Calculated properties

1. infinite-layer CuCaO2, +1% uniaxial strain along [100]: rev-vdW-DF2 lowest optical phonon at the zone centre (negative if imaginary) 100.6 cm⁻¹